Computed values

Task: estimate the HSE06 hybrid DFT result for Ti2IrPtNi2Tl2 [#115].
Answer: density of states within about 0.2 eV of the Fermi level 0.576 states/eV per atom

Q: What does HSE06 hybrid DFT give for HfTiPtS6 [#8] (remark: doubtful: it includes the strain energy of another functional's geometry)?
A: The formation energy is -1.2 eV per atom.

Q: What does HSE06 hybrid DFT give for EuMnAlIn2 [#123]?
A: The net magnetic moment is 1.9 μB per atom.

Q: What does r2SCAN meta-GGA give for YHf2Al4 [I4/mmm] (-1.6% biaxial strain in the (001) plane) (remark: doubtful: the average over energy may be far from the value at the Fermi level itself, and can even change the other way)?
A: The density of states within about 0.2 eV of the Fermi level is 0.692 states/eV per atom.